Computed values

Li2CdCl4 (Imma, #74) was studied in DFT-r2SCAN, where its ΔH_f equals -1.77 eV/atom.